DFT results

* Ba2LaNbO6 (C2/m): GGA-PBEsol electron effective mass 0.79 m_e
* PbFI (P4/nmm): GGA-PBE electron effective mass 0.43 m_e
* HfSi3O8 (C2/m), with the lattice vectors of GeSi3O8: GGA-PBEsol electron effective mass 0.86 m_e
* Pb3HfSn2O9 (Cmmm): r²SCAN (remark: doubtful) electron effective mass 0.32 m_e
* SnGeN2 (Ima2), +1% isotropic strain within the (001) plane: GGA-PBEsol electron effective mass 0.26 m_e
* GeSnO2 (P4mm): DFT-LDA electron effective mass 0.28 m_e
* Mg3Zr2O7 (Cmc21): r²SCAN electron effective mass 2.71 m_e
* GaAlBN3 (P3m1): GLLB-SC electron effective mass 0.35 m_e
* Cs2Sn2Cl3Br3 (P4mm), -0.8% isotropic strain within the (110) plane: GGA-PBEsol electron effective mass 0.31 m_e
* Mg2Zn2SeTe3 (Pm), +1% isotropic strain within the (001) plane: PBE+D3 electron effective mass 0.11 m_e
* SnSi4Ge5 (I-4), uniaxial [001] strain of +0.8%: r²SCAN electron effective mass 0.26 m_e
* Sn3Si5 (P-43m): DFT-LDA (remark: doubtful) electron effective mass 0.17 m_e